Computed values

| formula | space group | case | theory | result |
|---|---|---|---|---|
| Mo3Pd2N | P4132 | (001) surface, 6.8 Å film | HSE03 | work function φ 4.31 eV |
| Sc2Pd | Fd-3m | Hf substitutional on Sc (14-fold site), 1 in every 16 substituted | DFT-PBEsol | ΔE_sub 0.37 eV |
| Ag3Al | C2/c | - | DFT-r2SCAN | formation energy -0.04 eV atom⁻¹ |
| ZrSnTe4 | Imma | neutral Te vacancy (next to 2 Sn and 1 Zr), supercell of 24 atoms | DFT-HSE06 | electronic density of states near the Fermi level (within about 0.4 eV) 0.255 states/eV per atom |